PuRbF5 [P-1, No. 2] by r2SCAN+U → energy above hull 16 meV/atom, density 6.01 g/cm³
SbSe2O6 [R3, No. 146] by r2SCAN+rVV10 → daylight through a 10 nm film 89 %, width of hyperbolic range 0.56 eV, mean interband ε2 from 800 to 2500 nm 0.00